CsNbCl6 (space group R-3m), Ti-for-Nb substitution, 1 in 4 by PET-OMat-S (machine-learned potential) → substitution energy 0.40 eV
CaMg5Ga2 (space group Immm), Cd-for-Ga substitution, 1 in 6 by PET-MAD-S 1.6 (machine-learned potential) (remark: doubtful: it relaxed to a cell whose proportions differ from the given one's by over 8%) → substitution energy 0.50 eV
chalcopyrite CuAlS2, As-for-Cu substitution, 1 in 10 by r²SCAN+D3(BJ)-ATM → substitution energy 3.19 eV
RbK3Cu2As2 (space group Pm), Ag-for-Cu substitution, 1 in 8 by LDA (remark: doubtful: it includes the strain energy of another functional's geometry) → substitution energy -0.22 eV
KZnAs (space group P-6m2), Si-for-As substitution, 1 in 12 by LDA (remark: doubtful: it includes the strain energy of another functional's geometry) → substitution energy 1.77 eV
RuO2 (space group Pa-3), As-for-Ru substitution, 1 in 8 by r²SCAN+SOC → substitution energy 1.21 eV
CaNi6As4 (space group P-6m2), Zn substituting for Ni (11-fold site), 1 in 18 by rMS-RPBEl (remark: doubtful: it includes the strain energy of another functional's geometry) → substitution energy 0.82 eV
In4GaAl3P8 (space group Cm), Ge-for-Al substitution (site 2 of 2), 1 in 6 by r²SCAN → substitution energy 2.36 eV
HfTe3 (space group P21/m), I-for-Te substitution (site 1 of 3), 1 in 24 by HSE06+D3(BJ) (remark: doubtful: it includes the strain energy of another functional's geometry) → substitution energy -0.44 eV
ZrAuGa2 (space group P4/mmm), Li substituting for Ga, 1 in 16 by r²SCAN+SOC (remark: doubtful: it includes the strain energy of another functional's geometry) → substitution energy 0.09 eV
LaAg3Al (space group I4mm), In-for-Al substitution, 1 in 5 by optB88-vdW (remark: doubtful: it includes the strain energy of another functional's geometry) → substitution energy 0.32 eV
Cu3Sn (space group I4/mmm), Ni-for-Cu substitution (site 2 of 2), 1 in 24 by GGA-PBEsol → substitution energy -0.49 eV
β-Nb2C (space group P-31m), As-for-Nb substitution, 1 in 18 by r²SCAN+SOC → substitution energy 3.48 eV
Ni5Si2 (space group P2/m), Ag substituting for Ni (11-fold site), 1 in 20 by GGA-PBEsol → substitution energy 1.40 eV
ilmenite NiTiO3 (space group R-3), Si substituting for Ni, 1 in 8 by GGA-PBEsol (remark: not the ground state) → substitution energy -3.56 eV
Co2NiAg (space group P4/mmm), Pd-for-Ni substitution, 1 in 8 by r²SCAN → substitution energy -0.20 eV